Computed values

When IrNi [I41/amd] is calculated with HSE06 (remark: without LO-TO splitting), the highest Γ-point phonon frequency is 265 1/cm.
When Zr2N2Te [P-3m1] (-0.75% uniaxial strain along [11-20]) is calculated with HSE06, the theoretical electronic band gap is 0.00 eV.
We ran HLE17 on Sr2CoNbO6 [Fm-3m] (remark: doubtful) and found that its direction-averaged hole mass mh (harmonic mean) is 3.704 m_e.
We ran rev-vdW-DF2 on IrTeF [P3m1] and found that its theoretical electronic band gap is 0.47 eV.
When BaYMn4P4 [P4/mmm] (at 3 GPa) is calculated with PBEsol, the magnetic moment per atom is 0.52 μ_B/atom.
We ran r2SCAN+D3(BJ) on C7F9N [Fdd2] and found that its V/N is 12.4 Å^3/atom.
When Ni2GeS4 [Fd-3m] (+1.5% biaxial strain in the (001) plane) is calculated with PBEsol+DMFT, the largest lasting magnetic moment of any d shell in the paramagnetic regime is 0.545 Bohr magnetons, the max. instantaneous d moment is 1.175 Bohr magnetons and the quasi-particle mass in units of the bare band mass is 1.998.
We ran HSE06 on K3NaCl8F4 [I4/mmm] and found that its theoretical direct gap Eg,dir is 4.050 eV and its direction-averaged hole mass mh (harmonic mean) is 2.154 m_e.